DFT results

Compound  Case  Theory  Remark  Result
α-cristobalite SiO2(101) with 4.9 single silanols per nm²  C atom (in C9H22N3, which has no bond to the surface; bonded to 3 H and N; one of 2 alike) of reacted N,N'-diisopropyl-N'',N''-dimethylguanidine (turned into C9H22N3 (with H from the slab, with no bond to the surface)), coverage 0.61 per nm²  HSE06 ΔSCF on r2SCAN+rVV10 geometries  its lab check passed, but had no case like this; other products may be lower  core-level C 1s binding energy (from the vacuum level of the adsorbate-free surface, calibrated to one measured line) 291.76 eV
bare α-Al2O3(0001)  C atom (bonded to H, C and S; C-C 1.36 Å, C-S 1.71 Å) of intact adsorbed thiophene, coverage 0.73 per nm²  PBEsol ΔSCF on r2SCAN+rVV10 geometries  its lab check passed, but had no case like this  core-level C 1s binding energy (from the vacuum level of the adsorbate-free surface, calibrated to one measured line) 290.81 eV
clean (111) surface of rhodium  C atom (in C4MoO4; bonded to O and Mo, and to Rh of the surface) of reacted Mo(CO)6 (split into C4MoO4 (on Rh) and 2 × CO (on Rh)), adsorbed at a surface density of 1.01 × 10¹⁴ per cm²  r2SCAN ΔSCF on r2SCAN+rVV10 geometries  its lab check passed, but had no case like this; other products may be lower  core-level C 1s binding energy (from the Fermi level, calibrated to one measured line) 285.11 eV
Cl-terminated Si(100)-(2×1) (one Cl per dimer atom)  C atom (bonded to H, C and N; one of 2 alike) of intact adsorbed 1,3-dimethylimidazol-2-ylidene, adsorbed at a surface density of 0.85 × 10¹⁴ per cm²  PBEsol ΔSCF on r2SCAN+rVV10 geometries  a bond of the surface opens; less sure, as electrons probably drifted into a level that the hole pulls down  core-level C 1s binding energy (from the vacuum level of the adsorbate-free surface, calibrated to one measured line) 291.77 eV
gaseous hexafluoroacetylacetone (enol) (Hhfac)  C atom (bonded to H and 2 C), isolated molecule  r2SCAN ΔSCF on r2SCAN+rVV10 geometries  -  core-level C 1s binding energy (from the vacuum level, calibrated to one measured line) 291.79 eV; core-level C 1s binding-energy shift (relative to C bonded to 4 H in gaseous CH4) 0.95 eV; initial-state part of the C 1s shift (relative to C bonded to 4 H in gaseous CH4) 2.10 eV; final-state (screening) part of the C 1s shift (relative to C bonded to 4 H in gaseous CH4) -1.15 eV
bare W(110)  C atom (in C2H5; bonded to 3 H and C, and to W of the surface) of reacted EtI (split into C2H5 (on W) and I (on W)), coverage 0.88 per nm²  PBEsol ΔSCF on r2SCAN+rVV10 geometries  its lab check passed, but had no case like this; other products may be lower  core-level C 1s binding energy (from the Fermi level, calibrated to one measured line) 285.20 eV
clean (111) surface of iridium  C atom (bonded to F and 2 C, and to Ir of the surface; one of 2 alike) of intact adsorbed hexafluorobutadiene, adsorbed at a surface density of 0.98 × 10¹⁴ per cm²  RPBE ΔSCF on r2SCAN+rVV10 geometries  its lab check passed, but had no case like this  core-level C 1s binding energy (from the Fermi level, calibrated to one measured line) 285.35 eV
gaseous triethylantimony (SbEt3)  C atom (bonded to 3 H and C; one of 3 alike), free gas-phase molecule  RPBE ΔSCF on r2SCAN+rVV10 geometries  its lab check passed, but lacked some of these elements  core-level C 1s binding energy (from the vacuum level, calibrated to one measured line) 290.33 eV; core-level C 1s binding-energy shift (relative to C bonded to 4 H in gaseous CH4) -0.51 eV
pristine am-InGaZnO4 surface  C atom (in C5HF6O2; bonded to O and 2 C; one of 2 alike) of reacted hexafluoroacetylacetone (enol) (split into C5HF6O2 (on In and Zn) and H (on O)), adsorbed at a surface density of 0.86 × 10¹⁴ per cm²  HSE06 ΔSCF on r2SCAN+rVV10 geometries  its lab check passed, but had no case like this; one small patch, and a learned potential made the glass; other products may be lower; less sure, as electrons probably drifted into a level that the hole pulls down  core-level C 1s binding energy (from the vacuum level of the adsorbate-free surface, calibrated to one measured line) 293.89 eV
clean (110) surface of molybdenum  C atom (bonded to H and 2 C, and to Mo of the surface) of intact adsorbed CoCp2, adsorbed at a surface density of 0.89 × 10¹⁴ per cm²  RPBE ΔSCF on r2SCAN+rVV10 geometries  its lab check passed, but had no case like this; partly dissociated, with a bond stretched by over 18%  core-level C 1s binding energy (from the Fermi level, calibrated to one measured line) 283.77 eV
clean (001) face of TiSi2 in the C54 structure  C atom (bonded to 3 H and Al, and to Ti of the surface) of intact adsorbed AlMe2Cl, adsorbed at a surface density of 0.64 × 10¹⁴ per cm²  RPBE ΔSCF on r2SCAN+rVV10 geometries  its lab check passed, but had no case like this; the thin slab distorts; the surface is metastable, as it has a lower form; at best metastable, as a reacted form is lower  core-level C 1s binding energy (from the Fermi level, calibrated to one measured line) 284.14 eV
HfO2(-111) (monoclinic, clean surface)  C atom (in C4F5; bonded to 2 C) of reacted hexafluorobutadiene (split into C4F5 (on Hf and O) and F (on Hf)), adsorbed at a surface density of 0.76 × 10¹⁴ per cm²  PBEsol ΔSCF on r2SCAN+rVV10 geometries  its lab check passed, but had no case like this; other products may be lower  core-level C 1s binding energy (from the vacuum level of the adsorbate-free surface, calibrated to one measured line) 290.47 eV
bare β-Si3N4(0001)  C atom (in CH3; bonded to 3 H, and to Si of the surface; one of 3 alike) of reacted GaMe3 (split into Ga (on N) and 3 × CH3 (on Si)), coverage 0.67 per nm²  HSE06 ΔSCF on r2SCAN+rVV10 geometries  its lab check passed, but had no case like this; the surface is metastable, as it has a lower form; other products may be lower  core-level C 1s binding energy (from the vacuum level of the adsorbate-free surface, calibrated to one measured line) 289.44 eV
Ru(0001) with one hcp-bound O atom per four top-layer Ru atoms (2×2 periodicity)  C atom (in C8H13Pt; bonded to H, 2 C and Pt; one of 4 alike) of the adsorbed product of the step Pt(MeCp)Me3 → Pt(MeCp)Me2* + Me*, adsorbed at a surface density of 0.99 × 10¹⁴ per cm²  RPBE ΔSCF on r2SCAN+rVV10 geometries  its lab check passed, but had no case like this; the product may have lower forms  core-level C 1s binding energy (from the Fermi level, calibrated to one measured line) 284.43 eV
Si0.5Ge0.5(100) surface with OH bound to the Si atom and H to the Ge atom of each dimer, on alternating sides of the row  C atom (in C2H4O2; bonded to 3 H and C) of reacted acetic acid (inserted into a surface Ge-Si bond), adsorbed at a surface density of 0.82 × 10¹⁴ per cm²  PBEsol ΔSCF on r2SCAN+rVV10 geometries  one random arrangement of the alloy; other products may be lower  core-level C 1s binding energy (from the vacuum level of the adsorbate-free surface, calibrated to one measured line) 289.38 eV